DFT results

GaI3O9 in P6_3 by r2SCAN, static, by perturbation theory → largest static d for like polarisations 12.37 pm/V, powder-averaged static d 10.323 pm/V
BeY2O4 in Pnma by HSE06 → calculated band gap 5.79 eV
(10-1)-oriented MnBO3 surface in C2/c by r2SCAN → ionization energy 6.71 eV
Ni8BaP4 in I4/m by r2SCAN → London penetration depth without defects in r2SCAN, with any correction for spin-orbit coupling 79 nm, coherence length without defects in r2SCAN, with any correction for spin-orbit coupling 1441 nm, product of λ and the phonons' mean square energy 224 meV², logarithmic mean energy of the phonons that couple in r2SCAN, with any correction for spin-orbit coupling 19.6 meV
MnAg2GeSe4 in I-4 by PBEsol+U, on the structure from r2SCAN, of the electrons alone, at long wavelengths → birefringence 0.002, refractive index 3.113
CuBaSiTe3 in Pc by an optimally tuned hybrid (PBE-based) → tuned share of exact exchange at short range 33.0 %, spread of the Wannier function that it's tuned on 3.49 Å²
(310)-oriented CdCa3Te4 surface in P-43m by r2SCAN+rVV10 → surface energy 0.51 J/m2
V2B in I4/m by r2SCAN → volume 10.4 Å³/atom
Y3ZrO6 in R-3, (11-20) surface by r2SCAN+rVV10 → surface energy 1.29 J/m2
SnMnF6 in R-3 by r2SCAN+U (remark: without scattering by spins) → lattice thermal conductivity along a at 300 K by the Boltzmann equation in r2SCAN+U 3.18 W/(m K), lattice thermal conductivity along b at 300 K by the Boltzmann equation in r2SCAN+U 3.18 W/(m K), lattice thermal conductivity along c at 300 K by the Boltzmann equation in r2SCAN+U 4.49 W/(m K), lattice thermal conductivity in its best direction at 300 K by the Boltzmann equation in r2SCAN+U 4.49 W/(m K), mean lattice thermal conductivity with one isotope of each element at 300 K by the Boltzmann equation in r2SCAN+U 3.63 W/(m K)
(221)-oriented GaTa4Si surface in P4/mcc by r2SCAN → surface energy 2.83 J/m2
HfTlSe2 in R-3m by r2SCAN+rVV10 → net moment 0.00 μB/atom
AuCu3-type YSn3 in Pm-3m by r2SCAN → logarithmic mean energy of the phonons that couple in r2SCAN 7.2 meV, London penetration depth without defects in r2SCAN 39 nm, coherence length without defects in r2SCAN 70 nm, spread of the superconducting gap over the Fermi surface in r2SCAN 14 %, product of λ and the phonons' mean square energy in r2SCAN 107 meV²
(103)-oriented Ir2DySi2 surface in I4/mmm by r2SCAN → work function 4.36 eV
PbGe2I6 in R-3m by HSE06+D3 → calculated least direct gap 2.41 eV, calculated band gap with spin-orbit coupling 2.17 eV, density 5.75 g/cm³, energy above competing phases 12 meV/atom
kesterite SnZnCu2S4 by r2SCAN → net moment 0.00 μB/atom
GdRb3Br6 in C2 by HSE06 → calculated least direct gap 5.63 eV
Be2MgSe3 in Cmc2_1 by r2SCAN+rVV10 → bulk modulus 69 GPa
Sc5P3 in P6_3/mcm by r2SCAN+rVV10 → calculated band gap 0.00 eV
SnLa2O2 in I4/mmm by r2SCAN+rVV10 → density 6.03 g/cm³, energy above competing phases 5 meV/atom, cohesive energy 6.30 eV/atom, states at Fermi level 0.32 per eV per atom
Ca5Ge3O11 in P-1 by HSE06 → calculated least direct gap 5.19 eV
Hg3Cs2I8 in Cm by r2SCAN, of the electrons alone, at long wavelengths → birefringence 0.068, refractive index 2.059
ZnLa2BaO5 in I4/mcm by HSE06 (remark: without LO-TO splitting) → top optical phonon 630 cm-1
MoSc2O6 in P321, temperature: 300 by HSE06 → lattice thermal conductivity in its best direction at 300 K by the Boltzmann equation in HSE06 2.84 W/(m K), mean lattice thermal conductivity with one isotope of each element at 300 K by the Boltzmann equation in HSE06 2.83 W/(m K), share of the heat-carrying phonons' scattering that is by four-phonon collisions at 300 K by the Boltzmann equation in HSE06 9.0 %, free path beyond which half of the heat is carried at 300 K by the Boltzmann equation in HSE06 31.5 nm, lattice thermal conductivity along a at 300 K by the Boltzmann equation in HSE06 2.84 W/(m K), lattice thermal conductivity along b at 300 K by the Boltzmann equation in HSE06 2.84 W/(m K)